According to r²SCAN+rVV10, a surface Rh atom (bonded to 9 Rh, and to Cl of the adsorbate; level with the adsorbate-free surface's top heavy atom; one of 6 alike) beside reacted WOCl4 (split into Cl2OW (on Rh) and 2 × Cl (on Rh)) on bare Rh(111) (coverage 1.01 per nm²) (remark: other products may be lower) has a Rh-Rh bond length (min) of 2.61 angstrom, a maximum bond distance r_max(Rh–Rh) of 2.76 angstrom and an interatomic distance of the Rh-Cl bond (substrate to adsorbate) of 2.42 angstrom.